According to DFT-r2SCAN, SrAu₃Sn (space group #107) has a mean atomic volume of 24.4 A^3/atom.

At the DFT-r2SCAN level, CoCuAs (space group P4/nmm) shows an electron occupation of the 3d subshell per cobalt atom of 8.0, a mean energy of the filled cobalt 3d states measured from the Fermi level of -2.02 eV, an electron occupation of the 3d subshell per copper atom of 9.7, a mean energy of the filled copper 3d states measured from the Fermi level of -3.13 eV, an electron occupation of the 4s subshell per arsenic atom of 1.7 and a mean energy of the filled arsenic 4s states measured from the Fermi level of -12.23 eV.

According to DFT-r2SCAN, AgGa6 (space group P4/mmm) has an interband part of Im ε(ω) at a photon energy of 3 eV of 9.4 and an interband part of Im ε(ω) at a photon energy of 5 eV of 2.6.

According to DFT-HSE06, CaCeY₂N₄ (space group #10) has a computed direct gap E_g^dir of 1.26 eV and a computed band gap with SOC of 1.23 eV.

At the DFT-r2SCAN level, TiCu₄Zn₈ (space group #139) shows a net magnetic moment μ of 0.00 μB/atom.

At the DFT-r2SCAN level, SrCa₅Zn₄ (space group #123) shows a resistivity–mean free path product along the worst axis of 20.2 ×10⁻¹⁶ Ω m².

According to DFT-r2SCAN, LaCuAl3 (space group I-4m2) has a R at λ = 450 nm of 61 %, a R at λ = 550 nm of 56 %, a R at λ = 633 nm of 55 % and a R at λ = 650 nm of 55 %.

According to r²SCAN+rVV10 shifted to the HSE06 gap, SbTeBr (space group #156) has a refractive index at 589 nm (E ⊥ c) of 4.60 and a refractive index n_c at 589 nm of 3.62.